DFT results

Calculations on the band of the bend of OH bonded to Ga (the higher in wavenumber of 2 such; one mode per cell) at the reacting site before the step O-H* + Si(OEt)4 → O-Si(OEt)3* + EtOH on a-InGaZnO4 surface at a coverage of 6.9 OH/nm² (1.2 nm² cell) with GGA-PBEsol (remark: such values missed their lab check in r2SCAN+rVV10; one small patch, and a learned potential made the glass) yield an ω_harm of 1018 cm-1.
Calculations on the band of the torsion of OH bonded to Si (one mode per cell) at the reacting site after the step O-H* + SiMe3(OEt) → O-SiMe2(OEt)* + CH4 on α-cristobalite SiO2(101) with a single-silanol density of 4.9 nm⁻² (1.6 nm² cell) with rev-vdW-DF2 (remark: such values missed their lab check in r2SCAN+rVV10; the product may have lower forms; less sure, as it couples to atoms that were held) yield an ω_harm of 613 cm-1.
Calculations on a complex of an aluminum-on-zinc substitution and a zinc monovacancy in zinc oxide ZnO (charge -1, C1 symmetry, local vibrational mode: the 5th highest of 7 found about its light atoms, in a phonon gap) with r²SCAN (remark: its lab check passed, but had no case like this; the defect has a further local mode, which wasn't calculated) yield a harmonic vibrational wavenumber of 348 cm-1.
With r²SCAN, we obtain for a complex of an oxygen monovacancy and a hydrogen interstitial in hexagonal GeO2 (charge -1, C2 symmetry, local vibrational mode: the 3rd highest of 4, mostly of atoms other than the defect's H, in a phonon gap) (remark: its lab check passed, but had no case like this; the structure may be metastable in r2SCAN) a harmonic vibrational wavenumber of 413 cm-1.